Computed values

When a free-standing (-111) film of 6 cation layers cut from monoclinic (P21/c) ZrO2 (2×1 cell, bare, doped with 2 Al for Zr and 1 O vacancy per 89 Å² cell, dopants in the outermost cation layer) is calculated with r2SCAN+rVV10 (remark: this method missed its lab check), the segregation energy relative to the film center (negative = favorable) is -1.002 eV per Al.